Within RPBE//r²SCAN+rVV10, the removal of one surface atom as Ta(g) on bare TaN(100) in the cubic structure following oxygen adsorption, 20.8 × 10¹⁴ cm⁻² O added (simulation cell with a 0.77 nm² cross-section parallel to the surface) (remark: not checked against measurements; a rebuilt layer, which a real surface needn't reach; an upper bound; r2SCAN+rVV10's magnetism here may be an artefact; the slab may be too thin; the starting surface has a lower form) is found to have an energy required for removal at the least strongly held site found, any ligands being taken from the surface of 9.81 eV.

Within rev-vdW-DF2//r²SCAN+rVV10, the removal of one surface atom as H2O(g) on HBr-adsorbed bixbyite Y<sub>2</sub>O<sub>3</sub>(111) (9.3 HBr/nm², initially bare) (simulation cell with a 1.94 nm² cross-section parallel to the surface) (remark: not checked against measurements; a rebuilt layer, which a real surface needn't reach; an upper bound) is found to have an energy required for removal at the least strongly held site found, any ligands being taken from the surface of 0.64 eV.

Within HSE06//r²SCAN+rVV10, the removal of one surface atom as NH3(g) on NH<sub>2</sub>/H-terminated AlN(10-10) (NH<sub>2</sub> on every top Al, H on every top N) with 2.2 HF nm⁻² adsorbed (simulation cell with a 0.93 nm² cross-section parallel to the surface) (remark: not checked against measurements; an upper bound) is found to have an energy required for removal at the least strongly held site found, any ligands being taken from the surface of 0.29 eV.

Within rev-vdW-DF2//r²SCAN+rVV10, the removal of one surface atom as H2O(g) on initially bare monoclinic WO3(001), after adsorbing 1.8 HF per nm² (1.08 nm² cell) (remark: not checked against measurements; an upper bound) is found to have an energy required for removal at the least strongly held site found, any ligands being taken from the surface of 1.22 eV.